Calculated properties

According to PBEsol ΔSCF on r²SCAN+rVV10 geometries, a C atom (in CH3O3S; bonded to 3 H and S) of the adsorbed product of the step OH* + MeSO3H → O3SMe* + H2O on SiO2 (amorphous, 4.1 surface OH per nm²) (surface concentration Γ = 0.69 nm⁻²) (remark: not checked against measurements; one small patch, and a learned potential made the glass; the surface is metastable, as it has a lower form; the product may have lower forms) has a C 1s core-level shift (CLS) referenced to C with 3 H and one S as bonded neighbors in the free methanesulfonic acid molecule of -0.10 eV.